First-principles data

According to r²SCAN+rVV10, the reaction AsH2* + H* → AsH* + H2(g) (elimination from an adsorbed fragment; the group's H leaves with the other site's H, and its As atom bonds to that site) at the two atoms of one dimer (Si-AsH2 and Si-H) on otherwise H-covered Si(001)-2×1 (2.36 nm² cell) (remark: a structure isn't fully relaxed) has a zero-point energy difference between transition state and initial state of -0.11 eV.
At the HSE06 level, an O vacancy with added NH near the interface of amorphous HfO2 on amorphous In2O3 (z = 2.0 Å into amorphous HfO2, with z = 0 at interface 1) (remark: one site in one model; shallow levels aren't counted; the passivant doesn't stay bonded at the defect; includes a wider rearrangement of the stack) shows a stable charge state q at EF = EV (amorphous In2O3) of 4 e and a stable charge state at the CBM of amorphous In2O3 of 0.00 e.
According to TASK on r²SCAN geometries, In-site-doped InAs (F-43m) with 2.8×10²⁰ Zn atoms per cm³ (1.56% of that sublattice) (neutral dopants in a periodic supercell, lattice constants fixed at the undoped r2SCAN+rVV10 values, without SOC) (remark: the same calculation in HSE06 missed its lab check) has a calculated shift in bandgap energy from the undoped to the doped crystal (host-like band edges) of -0.004 eV.
According to r²SCAN+rVV10, a C atom (in C7H11HfO2; bonded to H, 2 C and Hf; one of 4 alike) of the adsorbed product of the step O-Hf(MeCp)2(OMe)* + H2O → O-Hf(MeCp)(OH)(OMe)* + MeCpH (earlier: Hf(MeCp)2Me(OMe) binds at O-H and loses Me as CH4) on (101)-oriented α-cristobalite SiO2 with a single-silanol surface concentration of 4.9 × 10¹⁴ cm⁻² (0.61 nm⁻² coverage) (remark: the product may have lower forms) has a bonded C–H distance of 1.08 angstrom, a bond length d(C-C) of 1.42 angstrom, a bonded C–Hf distance of 2.50 angstrom and a height above the topmost non-hydrogen atom of the adsorbate-free surface of 3.5 angstrom.
According to transition-state theory on optB88-vdW//r²SCAN+rVV10, the reaction O-H* + Hf(NMe2)4 → O-Hf(NMe2)3* + HNMe2 (Hf(NMe2)4 = tetrakis(dimethylamido)hafnium) at a full inhibitor layer of acetylacetone (enol) (bound by Hacac + OH* → C5H7O2* + H2O; 3.3 per nm²) on amorphous HfO2 surface with an OH density of 6.7 nm⁻² (surface cell area 1.19 nm², p = 10 Pa) (remark: not checked against measurements; a surface atom is drawn up, over an unknown barrier; from a constrained structure, not a true saddle; one patch of a glass that a learned potential made; the top may be a constrained point on the way into the layer; the true top may be higher; with estimated vibrations) has a log10(net TOF / s⁻¹) at 150 °C, without competing reactions of -19.4, a log10(net TOF / s⁻¹) at 250 °C, without competing reactions of -16.7 and a log10(net TOF / s⁻¹) at 350 °C, without competing reactions of -14.9.
According to r²SCAN+rVV10, a free-standing (110) film of 10 cation layers cut from rock salt (Fm-3m) MgO (2×2 cell, with 5 HF taken up on each face per 50 Å² cell) (remark: not checked against measurements; some molecules are loosely bound and turn easily; sensitive to the arrangement of H) has an abs. face-to-face vacuum-level offset of 0.02 eV and an ionization potential change ΔI compared with the bare slab (bulk valence band top to vacuum level, both faces averaged) of 2.08 eV.
According to ωB97M-V/C-PCM//B3LYP-D4, the wet-etch step in which acid hydrolysis with H3O⁺(aq) breaks the Si-O bond of Si(OH)3-OB(OH)2 (model cluster for borosilicate glass) (associative pathway, 3 additional explicit waters, etchant concentration 1 mol/L) (remark: this method missed its lab check; the change with temperature is unreliable; probably too high, as the hydronium must stay beside the bond) has a log₁₀(k_TST/s⁻¹) per bond (80 °C, [etchant] = 1 M) of -1.2 and a log₁₀(k_TST/s⁻¹) per bond (160 °C, [etchant] = 1 M) of -0.6.
According to optB88-vdW//rev-vdW-DF2, the reaction RuF4* → RuF3* + F* on Al-terminated RuAl(100) precovered with 11.2 F per nm² (periodic surface cell of 1.07 square nanometres) (remark: the same calculation in rev-vdW-DF2 missed its lab check on clean surfaces' barriers; the surface itself rearranges; the layer rearranges into a higher form than its reference, and a lower one may exist) has an activation energy from the adsorbed reactant of 0.80 eV, a reverse activation energy relative to the separately adsorbed products of 0.36 eV and a change in apparent activation energy relative to the clean surface, both measured from the gas phase of 3.53 eV.
According to harmonic transition-state theory on rev-vdW-DF2, the elementary step CH2C(CH)CH2* → CH2CCH2* + CH* on IrAl(110) with mixed Al/Ir termination (remark: this method missed its lab check on barriers) has a log10 of the rate constant of the forward reaction in s⁻¹ at 200 °C of 7.6, a log10 of the rate constant of the forward reaction in s⁻¹ at 300 °C of 8.6, a log10 of the rate constant of the forward reaction in s⁻¹ at 400 °C of 9.4 and a log10 of the reverse rate constant in s⁻¹ at 300 °C, per site at unit coverages of 9.3.
At the optB88-vdW//rev-vdW-DF2 level, cyclo[C(CH2CH3)CH2CH2CH2CH]_ads → cyclo[C(CH2CH3)CH2CH2CHCH]_ads + H_ads at the iridium (111) surface (remark: not checked against measurements) shows a surface reaction energy ΔE, each adsorbate in its own cell of -0.22 eV.
According to optB88-vdW//rev-vdW-DF2, the reaction Ni(tmeda)Cl2(g) + 2 SiH2Cl2(g) → NiSi(s) + tmeda(g) + SiCl2(g) + 4 HCl(g) (tmeda: tetramethylethylenediamine) (remark: this method missed its lab check, putting depositions too far uphill) has a ΔE_rxn (electronic) of 2.84 eV, a ΔG at 200 °C with each gas at 1 bar of 0.53 eV, a ΔG at 300 °C with each gas at 1 bar of 0.09 eV and a ΔG at 400 °C with each gas at 1 bar of -0.34 eV.
At the ωB97X-D3(BJ) level, the gas-phase reaction CH3C(O)OH + cyclo[OSiH2OSiH2OSiH2OSiH2] → CH3C(O)OSiH2OSiH2OSiH2OSiH2OH (second reactant: a molecular model of a siloxane ring of four Si; surface modeled: silica) shows a net atomic charge on the product's reaction-site Si from Hirshfeld population analysis of 0.49 e.
At the RPBE on rescaled rev-vdW-DF2 geometries level, a single C-for-Ta substitution 0.6 Å deep in the N-terminated ε-TaN(10-11) slab (C moves off-site on relaxation) (remark: the same calculation in rev-vdW-DF2 missed its lab check on pure metals; reference state: metastable, as a structure with a displaced host atom lies over 1 eV lower) shows an energy of segregation from the corresponding site 3.7 Å deep to this site (negative if favorable) of -4.53 eV.
At the r²SCAN with half a core hole level, an O atom (neighbours Ga at 1.78 Å (which has 3 O), Ga at 1.90 Å (4 O), In at 2.26 Å (5 O); 2.83 Å from the defect) at an O vacancy (charge +2; the missing O was bonded to 1 In, 1 Ga and 2 Zn; nearest metals In at 2.2 Å, Ga at 2.4 Å, Zn at 2.4 Å, Zn at 2.5 Å and In at 3.6 Å) in a-InGaZnO4 (cooling rate 270 K/ps) (1 eV broadening, energies calibrated against the measured ZnO peak) (remark: such values missed their lab check; a learned potential made the glass) shows a rising-edge energy at 0.25 Mb in the O K-edge absorption spectrum of 531.69 eV, an E_centroid (O K-edge XAS, 528–548 eV) of 538.66 eV, an O K-edge XANES peak energy (peak 1 of 2) of 533.6 eV and an O K-edge absorption peak energy (2nd of 2 peaks) of 537.7 eV.
At the rev-vdW-DF2 level, the band of the symmetric N-H stretch of weakly hydrogen-bonded NH2 bonded to Ga (6 modes per cell) on (10-10) face of GaN whose topmost Ga atoms each carry one NH2 and whose topmost N atoms each carry one H (slab model with a cell area of 1.0 nm²) shows a d_avg of the bonds involved in the stretching mode of 1.029 angstrom.
At the r2SCAN level, an O atom (bonded to 2 In and 1 Ga; 2.67 Å from the defect) at an O vacancy holding two H (charge +2; as one H on metal and a hydroxyl; the missing O was bonded to 3 In and 1 Ga; nearest metals Ga at 1.8 Å, In at 2.3 Å, In at 2.3 Å, In at 2.3 Å and In at 3.5 Å) in amorphous In-Ga-Zn-O (In:Ga:Zn = 5:1:3) (remark: such values missed their lab check; a learned potential made the glass) shows a ¹⁷O NMR quadrupolar coupling parameter C_Q of 4.95 MHz and an electric field gradient asymmetry parameter of 0.51.